| Formula | Space group | System | Theory | Remark | Result |
|---|---|---|---|---|---|
| yttrium thiophosphate | P$\bar{1}$ | at 600 K | r2SCAN+rVV10 | - | median mean free path Λ of thermal energy carriers 13 nm; median phonon group velocity (heat-carrying modes) 2.1 km/s; median τ of heat-carrying phonons 5.7 ps |
| BaZnF4 | Cmc21 | holes | HSE06 + spin-orbit coupling | - | S at carrier concentration 1e+18 cm⁻³ and T = 600 K 848 μV/K; S at carrier concentration 1e+19 cm⁻³ and T = 600 K 650 μV/K; S at carrier concentration 1e+20 cm⁻³ and T = 600 K 451 μV/K; S at carrier concentration 1e+21 cm⁻³ and T = 600 K 251 μV/K |
| Mg$_6$GeO$_8$ | Fm$\bar{3}$m | conduction electrons | HSE06 + spin-orbit coupling | - | S at carrier concentration 1e+18 cm⁻³ and T = 900 K -508 μV/K; S at carrier concentration 1e+19 cm⁻³ and T = 900 K -312 μV/K; S at carrier concentration 1e+20 cm⁻³ and T = 900 K -135 μV/K |
| CeCdAsO | P4/nmm | at 300 K | r2SCAN | - | lattice contribution to the thermal conductivity 2.4 W/m·K; monoisotopic lattice thermal conductivity 2.4 W/m·K; phonon thermal conductivity for a grain size of 100 nm 1.8 W/m·K; lattice thermal diffusivity 1.2 mm²/s; constant-volume heat capacity 1.90 MJ/(m³ K); anharmonic phonon line width in % of frequency (heat-capacity-weighted average) 4.7 |
| ZnV$_3$O$_8$ | Iba2 | - | HSE06 | - | high-frequency relative permittivity 4.35; refractive index 2.09; birefringence Δn 0.008; reflectance R (hν < E$_g$) 0.124; electronic polarizability volume 18.6 Å³ per formula unit |
| antifluorite Mg2Ge | Fm-3m | - | r2SCAN | - | nearest-neighbour bond length d(Mg–Ge) 2.76 Å |
| melilite-type Pr$_2$Be$_2$GeO$_7$ | - | - | r2SCAN | - | Pr RMS displacement per axis at 0 K 0.031 Å; Be RMS displacement per axis at 0 K 0.059 Å; Ge RMS displacement per axis at 0 K 0.033 Å; O RMS displacement per axis at 0 K 0.054 Å |
| Zn(AsF$_6$)F | Imma | - | r2SCAN | - | energy above the convex hull 1 meV atom⁻¹; atomisation energy per atom 3.54 eV atom⁻¹; crystallographic density D$_x$ 3.58 g/cm³ |
| Na3MoO4F | Pnma | - | r2SCAN | - | highest polar longitudinal optical phonon frequency 935 cm⁻¹ |
| LiLuSiO4 | Pnma | - | r2SCAN | - | RMS atomic displacement (Li, a axis, 298 K) 0.150 Å; b-axis RMS displacement of Li at 298 K 0.154 Å; square root of the c-axis mean-square displacement (MSD) of Li at 298 K 0.161 Å; RMS atomic displacement (Lu, a axis, 298 K) 0.068 Å; b-axis RMS displacement of Lu at 298 K 0.064 Å; square root of the c-axis mean-square displacement (MSD) of Lu at 298 K 0.070 Å |
| Ba2MgBi2 | Cmc21 | holes | r2SCAN + spin-orbit coupling | The undoped crystal's own electrons and holes change the coefficient by 10 μV/K or more up to 10¹⁸ per cm³ at 600 K and up to 10¹⁹ at 900 K, and the second set's often at heavier doping and lower temperature too. Those values, of which some even have their sign reversed, hang on the gap, and on giving electrons and holes the same relaxation time. r2SCAN usually makes a gap too narrow. HSE06 gives these bands a gap of 0.47 eV | S at carrier concentration 1e+18 cm⁻³ and T = 300 K 381 μV/K; S at carrier concentration 1e+19 cm⁻³ and T = 300 K 206 μV/K; S at carrier concentration 1e+20 cm⁻³ and T = 300 K 95 μV/K; S at carrier concentration 1e+21 cm⁻³ and T = 300 K 17 μV/K |
| YCoC2 | Amm2 | - | r2SCAN | - | formation energy from the elements -0.38 eV atom⁻¹ |